DFT results

RbScGeCl₆ in P312, -0.75% biaxial strain in the (10-10) plane
functional: MACE-MPA-0 (machine-learned potential)
remark: without LO-TO splitting
top zone-centre optical mode: 282 1/cm

trigonal ZrRuBr$_{6}$ in P31m, no. 157, on the lattice of ZrRuI6
functional: r2SCAN+rVV10
average nearest-neighbor distance ⟨d$_{NN}$⟩: 2.569 Å
average nearest-neighbor distance at the 2-coordinate Br site: 2.611 Å

tetragonal BSi$_{2}$As in I-42d, no. 122, +1.5% biaxial strain in the (001) plane, other dimensions held
functional: SOGGA
E$_{strain}$: 5.800 meV per atom
mean in-plane stress σ$_{∥}$ (positive = tensile): 3.800 GPa

monoclinic Sb$_{2}$SO$_{6}$ in C2/c, no. 15
functional: r2SCAN
remark: doubtful: two programs disagree under PBEsol
reciprocal of the direction-averaged inverse hole effective mass: 1.195 mₑ

tetragonal BeZnGe$_{2}$Bi$_{4}$ in I-4, no. 82
functional: MS2
density of states within about 0.2 eV of the Fermi energy: 0.089 states/eV per atom

monoclinic InGaSbP in Cm, no. 8
functional: PET-OMat-S+D3(BJ) (machine-learned potential)
ΔH$_{f}$: -0.12 eV per atom

orthorhombic AuCu$_{2}$Zn in Pmmm, no. 47
functional: r2SCAN
remark: doubtful: the average over energy may be far from the value at the Fermi level itself, and can even change the other way
density of states within about 0.2 eV of the Fermi energy: 0.280 states/eV per atom

Hg3ZnSe4 in R3m, -1% biaxial strain in the (11-20) plane
functional: r2SCAN
E$_{strain}$: 1.376 meV per atom
mean in-plane stress σ$_{∥}$ (positive = tensile): -0.797 GPa